Calculated properties

## G-type Nd2Si2O7
r2SCAN results
bulk modulus: 93 GPa

## TaCuAgCsTe4 (No. 40)
r2SCAN results
bulk modulus: 16 GPa

## Al3Ni2Ge (No. 224)
r2SCAN results
bulk modulus: 130 GPa

## Al7ZnSc3Ge (No. 63)
r2SCAN results
bulk modulus: 92 GPa

## Sc7As5Te2 (R-3m)
PBEsol results
bulk modulus: 86 GPa

## GaInCd4As2S4 (No. 8)
r²SCAN+rVV10 results
bulk modulus: 63 GPa

## BeCd2ZnAs8 (C222)
r²SCAN+rVV10 results
bulk modulus: 54 GPa

## Al4IrMn (No. 47)
r2SCAN results
bulk modulus: 134 GPa